DFT results

contact between (111)-oriented fcc Ir and (010)-oriented MnP-type PtSi, from bottom to top, interface supercell of 15:3 surface cells, strain no more than 2.9%, close-packed rows 4° off those of the crystal before by PBEsol + Landauer transport (remark: the same calculation in r2SCAN missed its lab check on sharp joins of pure metals; an idealized interface) -> Sharvin-corrected specific resistance 1.72 fΩ m², electron reflection coefficient R (mean), bottom Ir side incidence 83.0 %, mean electron reflection probability for incidence from the upper PtSi 27.0 %, Landauer–Büttiker conductance per unit area 0.3196 ×10¹⁵ S/m²
the fcc Cu(111) / Ti-terminated C49 TiSi2(010) junction, listed from the bottom up, matched at 16:7 surface cells, strained by up to 0.5%, close-packed rows parallel by r²SCAN + Landauer transport (remark: this method missed its lab check on sharp joins of pure metals; an idealized interface) -> Sharvin-corrected specific resistance 9.33 fΩ m², electron reflection coefficient R (mean), bottom Cu side incidence 92.6 %, mean electron reflection probability for incidence from the upper TiSi₂ 62.2 %, Landauer–Büttiker conductance per unit area 0.08288 ×10¹⁵ S/m²
the bcc Mo(110) / Pd3Si-terminated Fe2P-type Pd2Si(0001) junction, listed from the bottom up, matched at 21:4 surface cells, strained by up to 1.6%, each crystal's close-packed rows turned from the last one's by 14° by r²SCAN + Landauer transport (remark: this method missed its lab check on sharp joins of pure metals; an idealized interface; may not be converged) -> Sharvin-corrected specific resistance 2.36 fΩ m², electron reflection coefficient R (mean), bottom Mo side incidence 77.6 %, mean electron reflection probability for incidence from the upper Pd₂Si 46.5 %, Landauer–Büttiker conductance per unit area 0.2630 ×10¹⁵ S/m²
Σ67 (337)[1-10] symmetric tilt grain boundary in rock-salt TiN by LAK + Landauer transport (remark: the same calculation in r2SCAN missed its lab check on pure metals' clean boundaries) -> Sharvin-corrected specific resistance 1.70 fΩ m², R̄ 68.3 %, Landauer–Büttiker conductance per unit area 0.4023 ×10¹⁵ S/m²
Σ7 (321)[-111] symmetric tilt grain boundary in bcc Ta by LAK + Landauer transport (remark: the same calculation in r2SCAN missed its lab check) -> Sharvin-corrected specific resistance 0.752 fΩ m², R̄ 55.3 %, Landauer–Büttiker conductance per unit area 0.7343 ×10¹⁵ S/m²
CsCl-type RuAl(110) / one sheet of h-BN / CsCl-type RuAl(110) junction, layers from the bottom up, 5:12:5 surface unit cells, at most 1.4% strain, close-packed rows turned 5° then 5° layer by layer, zigzag rows for the sheet by r²SCAN + Landauer transport (remark: this method missed its lab check on sharp joins of pure metals; an idealized interface; a layer is distorted or partly rebuilt) -> Sharvin-corrected specific resistance 6.59 fΩ m², R̄ 90.0 %, Landauer–Büttiker conductance per unit area 0.1365 ×10¹⁵ S/m²
Rh (fcc) GB Σ9 (552)/(-1-12) (asymmetric tilt about [1-10]) by LAK + Landauer transport (remark: the same calculation in r2SCAN missed its lab check) -> Sharvin-corrected specific resistance 0.397 fΩ m², average electron reflection coefficient, incident from the (552) grain 47.5 %, average electron reflection coefficient, incident from the (-1-12) grain 48.3 %, Landauer–Büttiker conductance per unit area 1.205 ×10¹⁵ S/m²
Σ7 (321)[-111] symmetric tilt grain boundary in bcc W by PBEsol + SOC + Landauer transport (remark: the same calculation in r2SCAN missed its lab check) -> Sharvin-corrected specific resistance 1.28 fΩ m², R̄ 49.9 %, Landauer–Büttiker conductance per unit area 0.3895 ×10¹⁵ S/m²
bcc W(110) / D023 Al3Zr(114) junction, from bottom to top, interface supercell of 16:2 surface cells, strain no more than 1.6%, close-packed rows 15° off those of the crystal before by r²SCAN + Landauer transport (remark: this method missed its lab check on sharp joins of pure metals; an idealized interface) -> Sharvin-corrected specific resistance 2.68 fΩ m², electron reflection coefficient R (mean), bottom W side incidence 72.7 %, mean electron reflection probability for incidence from the upper Al₃Zr 43.2 %, Landauer–Büttiker conductance per unit area 0.2161 ×10¹⁵ S/m²
(20-25) TB in MoP (WC structure) by LAK + Landauer transport (remark: the same calculation in r2SCAN missed its lab check on pure metals' clean boundaries; a lower structure may exist; may depend on the cell's size) -> Sharvin-corrected specific resistance 2.07 fΩ m², R̄ 59.5 %, Landauer–Büttiker conductance per unit area 0.2877 ×10¹⁵ S/m²
Al-terminated θ-CuAl2(110) / about 5 Å of melt-quenched TiN / Al-terminated θ-CuAl2(110) junction, energetically most favorable of 3 small supercell samples, bottom-to-top layer order, in-plane alignment with close-packed rows parallel by PBEsol + Landauer transport (remark: the same calculation in r2SCAN missed its lab check on sharp joins of pure metals; a learned potential made the glass; the film has reacted with the leads; may not be converged) -> Sharvin-corrected specific resistance 3.49 fΩ m², R̄ 76.1 %, Landauer–Büttiker conductance per unit area 0.2182 ×10¹⁵ S/m²
(42-63) twin-matrix interface in HCP ruthenium by LAK + Landauer transport (remark: the same calculation in r2SCAN missed its lab check) -> Sharvin-corrected specific resistance 0.785 fΩ m², R̄ 55.0 %, Landauer–Büttiker conductance per unit area 0.7013 ×10¹⁵ S/m²
Σ5 (210)[001] symmetric tilt grain boundary in L12 Al3Sc by LAK + Landauer transport (remark: the same calculation in r2SCAN missed its lab check on pure metals' clean boundaries) -> Sharvin-corrected specific resistance 1.57 fΩ m², R̄ 47.4 %, Landauer–Büttiker conductance per unit area 0.3022 ×10¹⁵ S/m²
(111) fcc Cu/(001) C49 ZrSi₂ heterojunction, from bottom to top, interface supercell of 19:4 surface cells, strain no more than 2.4%, close-packed rows 1° off those of the crystal before by LAK + Landauer transport (remark: the same calculation in r2SCAN missed its lab check on sharp joins of pure metals; an idealized interface; may not be converged) -> Sharvin-corrected specific resistance 5.29 fΩ m², electron reflection coefficient R (mean), bottom Cu side incidence 87.4 %, mean electron reflection probability for incidence from the upper ZrSi₂ 61.2 %, Landauer–Büttiker conductance per unit area 0.1405 ×10¹⁵ S/m²
the Σ3 (110)/(114)[1-10] asymmetric tilt grain boundary in rock-salt ZrN by LAK + Landauer transport (remark: the same calculation in r2SCAN missed its lab check on pure metals' clean boundaries) -> Sharvin-corrected specific resistance 1.59 fΩ m², average electron reflection coefficient, incident from the (110) grain 64.6 %, average electron reflection coefficient, incident from the (114) grain 63.2 %, Landauer–Büttiker conductance per unit area 0.4016 ×10¹⁵ S/m²
symmetric tilt boundary on the (22-41) plane of hcp titanium, rotation axis [1-100] by PBEsol + Landauer transport (remark: the same calculation in r2SCAN missed its lab check; its magnetic state is unsure) -> Sharvin-corrected specific resistance 0.912 fΩ m², R̄ 36.8 %, Landauer–Büttiker conductance per unit area 0.4032 ×10¹⁵ S/m²
the asymmetric 81° grain boundary (-5 -3 -2)/(1 -3 6) in MnP-type RhSi by PBEsol + Landauer transport (remark: the same calculation in r2SCAN missed its lab check on pure metals' clean boundaries; may not be converged) -> Sharvin-corrected specific resistance 5.69 fΩ m², average electron reflection coefficient, incident from the (-5 -3 -2) grain 64.3 %, average electron reflection coefficient, incident from the (1 -3 6) grain 67.3 %, Landauer–Büttiker conductance per unit area 0.1156 ×10¹⁵ S/m²
Σ3 (110)/(114)[1-10] asymmetric tilt grain boundary in rock-salt TaC by PBEsol + SOC + Landauer transport (remark: the same calculation in r2SCAN missed its lab check on pure metals' clean boundaries) -> Sharvin-corrected specific resistance 1.59 fΩ m², average electron reflection coefficient, incident from the (110) grain 63.2 %, average electron reflection coefficient, incident from the (114) grain 61.8 %, Landauer–Büttiker conductance per unit area 0.3935 ×10¹⁵ S/m²
the L12 Al3Sc(111) / about 5 Å of melt-quenched TaN / L12 Al3Sc(111) junction, mean of 3 small samples, listed from the bottom up, close-packed rows parallel, the two leads aligned by r²SCAN + Landauer transport (remark: this method missed its lab check on sharp joins of pure metals; a learned potential made the glass; the film has reacted with the leads) -> Sharvin-corrected specific resistance 3.90 fΩ m²
Ir/TiN/Ir trilayer of fcc Ir(111) and N-terminated rock-salt TiN(111), 7 atomic planes thick, layers given from bottom to top, coincidence supercell of 16:13:16 surface cells, strain ≤ 0.5%, close-packed directions rotated by 14° then 14° from one crystal to the next, leads in twin orientation by PBEsol + Landauer transport (remark: the same calculation in r2SCAN missed its lab check on sharp joins of pure metals; an idealized interface; a lower structure may exist) -> Sharvin-corrected specific resistance 2.03 fΩ m², R̄ 79.5 %, Landauer–Büttiker conductance per unit area 0.3905 ×10¹⁵ S/m²
(0001) hcp Ru/(110) bcc Mo heterojunction, energetically best of 3 small realizations, bottom/top, coincidence cell of 15:14 surface cells, strained by ≤ 1.4%, close-packed directions 11° apart, ≈50% of atoms swapped at random between the two planes in contact by r²SCAN + Landauer transport (remark: this method missed its lab check on sharp joins of pure metals; the mixing is imposed, and needn't be stable) -> Sharvin-corrected specific resistance 0.912 fΩ m², electron reflection coefficient R (mean), bottom Ru side incidence 63.3 %, mean electron reflectivity seen from the upper Mo 48.2 %, Landauer–Büttiker conductance per unit area 0.6112 ×10¹⁵ S/m²
Σ51 (1 1 10)[1-10] symmetric tilt grain boundary in bcc Nb by r²SCAN + Landauer transport (remark: this method missed its lab check) -> Sharvin-corrected specific resistance 0.539 fΩ m², R̄ 51.0 %, Landauer–Büttiker conductance per unit area 0.9466 ×10¹⁵ S/m²
34.3° [110] (-6 6 5)/(1 -1 -3) ATGB in NiAl (CsCl structure) by LAK + Landauer transport (remark: the same calculation in r2SCAN missed its lab check on pure metals' clean boundaries; a lower structure may exist) -> Sharvin-corrected specific resistance 0.916 fΩ m², average electron reflection coefficient, incident from the (-6 6 5) grain 50.2 %, average electron reflection coefficient, incident from the (1 -1 -3) grain 47.5 %, Landauer–Büttiker conductance per unit area 0.5335 ×10¹⁵ S/m²
hcp Ru(0001) / 4 atomic planes of W2N (fcc metal with ordered N in half of its octahedral holes)(001) / hcp Ru(0001) junction, stack listed bottom to top, 15:5:15 surface unit cells, maximum strain 2.4%, twist between close-packed rows of successive crystals 4° then 4° by PBEsol + Landauer transport (remark: the same calculation in r2SCAN missed its lab check on sharp joins of pure metals; an idealized interface; a layer is distorted or partly rebuilt; a lower structure may exist) -> Sharvin-corrected specific resistance 2.45 fΩ m², R̄ 80.5 %, Landauer–Büttiker conductance per unit area 0.3283 ×10¹⁵ S/m²
the bcc Mo(110) / C40 TaSi2(0001) junction, listed from the bottom up, matched at 11:4 surface cells, strained by up to 2.2%, each crystal's close-packed rows turned from the last one's by 11° by PBEsol + Landauer transport (remark: the same calculation in r2SCAN missed its lab check on sharp joins of pure metals; an idealized interface) -> Sharvin-corrected specific resistance 2.29 fΩ m², electron reflection coefficient R (mean), bottom Mo side incidence 79.7 %, mean electron reflection probability for incidence from the upper TaSi₂ 31.0 %, Landauer–Büttiker conductance per unit area 0.2421 ×10¹⁵ S/m²
the hcp Ru(0001) / 4 atomic planes of rock-salt TiN(001) / hcp Ru(0001) junction, listed from the bottom up, matched at 16:11:16 surface cells, strained by up to 2.1%, each crystal's close-packed rows turned from the last one's by 4° then 4° by r²SCAN + Landauer transport (remark: this method missed its lab check on sharp joins of pure metals; an idealized interface) -> Sharvin-corrected specific resistance 1.75 fΩ m², R̄ 74.8 %, Landauer–Büttiker conductance per unit area 0.4263 ×10¹⁵ S/m²
(31-41) twin-matrix interface in HCP rhenium by LAK + Landauer transport (remark: the same calculation in r2SCAN missed its lab check) -> Sharvin-corrected specific resistance 2.14 fΩ m², R̄ 68.9 %, Landauer–Büttiker conductance per unit area 0.3223 ×10¹⁵ S/m²
bcc W(110) / 7 atomic planes of N-terminated rock-salt TiN(111) / hcp Ru(0001) junction, stack listed bottom to top, 10:9:12 surface unit cells, maximum strain 3.1%, twist between close-packed rows of successive crystals 0° then 29° by LAK + Landauer transport (remark: the same calculation in r2SCAN missed its lab check on sharp joins of pure metals; an idealized interface) -> Sharvin-corrected specific resistance 2.70 fΩ m², electron reflection coefficient R (mean), bottom W side incidence 60.2 %, mean electron reflectivity seen from the upper Ru 84.4 %, Landauer–Büttiker conductance per unit area 0.2680 ×10¹⁵ S/m²
Σ21 (541)[-111] symmetric tilt grain boundary in fcc Cu by LAK + Landauer transport (remark: the same calculation in r2SCAN missed its lab check) -> Sharvin-corrected specific resistance 0.118 fΩ m², R̄ 12.0 %, Landauer–Büttiker conductance per unit area 1.021 ×10¹⁵ S/m²
the Si-terminated fluorite CoSi2(111) / CsCl-type RhAl(110) junction, listed from the bottom up, strained by up to 2%, each crystal's close-packed rows turned from the last one's by 9° by LAK + Landauer transport (remark: the same calculation in r2SCAN missed its lab check on sharp joins of pure metals; an idealized interface) -> Sharvin-corrected specific resistance 4.11 fΩ m², average reflection probability for electrons incident from the lower CoSi₂ 79.2 %, mean electron reflection probability for incidence from the upper RhAl 58.9 %, Landauer–Büttiker conductance per unit area 0.1680 ×10¹⁵ S/m²
the Ir2Si-terminated MnP-type IrSi(101) / 7.3 F atoms per nm² / Ir2Si-terminated MnP-type IrSi(101) junction, listed from the bottom up, close-packed rows parallel, the two leads twinned by r²SCAN + Landauer transport (remark: this method missed its lab check on sharp joins of pure metals; an idealized interface; may not be converged; a lower structure may exist) -> Sharvin-corrected specific resistance 9.14 fΩ m², R̄ 69.2 %, Landauer–Büttiker conductance per unit area 0.07569 ×10¹⁵ S/m²
(21-31) twin boundary in WC-type WC by LAK + Landauer transport (remark: the same calculation in r2SCAN missed its lab check on pure metals' clean boundaries) -> Sharvin-corrected specific resistance 15.2 fΩ m², R̄ 75.8 %, Landauer–Büttiker conductance per unit area 0.04971 ×10¹⁵ S/m²